First-principles data

According to rev-vdW-DF2, SiF2 adsorbed on Ir(111) has a d_min(Si–Ir), adsorbate Si to surface Ir of 2.35 angstrom and a F–Si bond length in the adsorbate of 1.61 angstrom.

According to rev-vdW-DF2, SiH3SiH2 adsorbed on Si-terminated IrSi(011) (axes b < a < c) (remark: an adsorbate has partly split) has a d_min(Si–Ir), adsorbate Si to surface Ir of 2.33 angstrom, a shortest silicon-silicon bond from adsorbate to surface of 2.50 angstrom, a d_min(H–Si), adsorbate H to surface Si of 1.70 angstrom, a longest intra-adsorbate Si-H bond length of 1.67 angstrom and a Si-Si bond length of the adsorbed species of 2.74 angstrom.